Simulation summary

Calculations on aluminum antimonide (AlSb) (elements: Al and Sb) with r2SCAN+rVV10 yield a ΔE for the lowest-energy Al↔Sb site swap of 2.64 eV.